Calculated properties

With r2SCAN meta-GGA, we obtain for the (110) surface of Cd7HgAg16Si8S32 in Cm, No. 8 a surface energy of 0.3 J/m2. Calculations on the (010) surface of TaGa in Cmcm with r2SCAN meta-GGA yield a work function of 4.8 eV. Calculations on the neutral aluminum vacancy (VAl) in AlZr2C MAX phase in P63/mmc, No. 194 with r2SCAN meta-GGA yield a change of the net moment by a vacancy of 0.00 μB. With r2SCAN meta-GGA, we obtain for ReZrHf14O32 in P1, No. 1 a volume of 12 Å³/atom.